[DD-PBE0 on HSE06 geometries] AlN (aluminium nitride), (C_N–Ga_Al) defect complex, q = 0, S = 1/2, approximately C1 symmetry: net unpaired spin on all aluminum atoms combined = 0.14 electrons, net unpaired spin on all carbon atoms combined = 0.61 electrons, net unpaired spin on all gallium atoms combined = 0.00 electrons, net unpaired spin on all nitrogen atoms combined = 0.25 electrons
[DD-PBE0 on HSE06 geometries] monoclinic hafnium(IV) oxide (P2_1/c), (Al_Hf–Li_i) defect complex, q = +1, S = 1/2, approximately C1 symmetry: net unpaired spin on all aluminum atoms combined = -0.01 electrons, net unpaired spin on all hafnium atoms combined = -0.02 electrons, net unpaired spin on all lithium atoms combined = 0.00 electrons, net unpaired spin on all oxygen atoms combined = 1.02 electrons
[PBEsol on HSE06 geometries] α-aluminum(III) oxide (R-3c), Ni_i, q = -1, S = 1/2, approximately C1 symmetry (remark: this charge is never the stable one): net unpaired spin on all aluminum atoms combined = 0.28 electrons, net unpaired spin on all nickel atoms combined = 0.20 electrons, net unpaired spin on all oxygen atoms combined = 0.52 electrons
[PBEsol on HSE06 geometries] ordered Hf0.5Zr0.5O2 (Pc), (Al_Zr–N_O) defect complex, spin-1/2 center of approximate C1 symmetry in the +3 charge state, on the O site bonded to 1 Hf and 2 Zr (mean bond length 2.11 Å), polar o-phase, Hf and Zr ordered on alternate (001) planes: net unpaired spin on all aluminum atoms combined = 0.02 electrons, net unpaired spin on all hafnium atoms combined = 0.02 electrons, net unpaired spin on all nitrogen atoms combined = 0.52 electrons, net unpaired spin on all oxygen atoms combined = 0.43 electrons, net unpaired spin on all zirconium atoms combined = 0.01 electrons
[PBEsol on HSE06 geometries] diamond (carbon), (Al_C–O_C) defect complex, q = 0, S = 1/2, approximate Cs symmetry: net unpaired spin on all aluminum atoms combined = 0.01 electrons, net unpaired spin on all carbon atoms combined = 0.90 electrons, net unpaired spin on all oxygen atoms combined = 0.09 electrons
[HSE06] α-quartz germanium(IV) oxide, (Al_Ge–V_O) defect complex, q = 0, S = 1/2, approximately C1 symmetry: net unpaired spin on all aluminum atoms combined = 0.00 electrons, net unpaired spin on all germanium atoms combined = 0.64 electrons, net unpaired spin on all oxygen atoms combined = 0.36 electrons
[DD-PBE0 on HSE06 geometries] anatase titanium(IV) oxide, (Al_Ti–H_i) defect complex, q = +1, S = 1/2, approximate Cs symmetry (remark: a lower, rearranged state exists): net unpaired spin on all aluminum atoms combined = -0.01 electrons, net unpaired spin on all hydrogen atoms combined = 0.00 electrons, net unpaired spin on all oxygen atoms combined = 1.05 electrons, net unpaired spin on all titanium atoms combined = -0.04 electrons